Calculated properties

| Compound | Symmetry | System | Method | Remark | Result |
|---|---|---|---|---|---|
| ClIO₂Tl₂ | Pmm2 | - | r²SCAN+D3(BJ) | doubtful: the gap is so narrow that the bands may be crossed or inverted | calculated electronic band gap 0.11 eV |
| Mg₂P₂Sr | P-3m1 | uniaxial [0001] strain of +0.8% | N12-SX | - | calculated electronic band gap 2.10 eV |
| GeLa₂Pd₂ | Immm | - | PBEsol | - | frequency of the lowest Γ-point optical mode (negative values denote imaginary frequencies) 81.92 cm-1; electron-phonon coupling constant λ 0.274; electron MFP at 300 K 7.622 nm |
| Pb₃Se₂Sn₂Te₃ | R3m | - | r2SCAN | - | effective mass of electrons 0.14 m0 |
| Bi₄SSeTe₄ | P2/m | - | vdW-DF2 | - | incompressibility 24 GPa |
| ScZnGaAl | Pmmm | - | HSE06 | - | polycrystalline shear wave velocity 3.683 km/s; Debye temperature ΘD from the average sound velocity 471.2 K |
| Ag2ZnSiS4 | Pmn21 | +2% biaxial strain in the (001) plane | r2SCAN | - | static dielectric constant 8.8 |
| AuGaSn | F-43m | - | PBEsol | - | V/N 21.8 Å^3/atom |